First-principles data

[r2SCAN+rVV10] NaCl-type terbium arsenide (100) deposited on hexagonal Al₅C₃N(0001): shortest film–substrate distance = 2.62 Å, interfacial dipole shift = 0.21 eV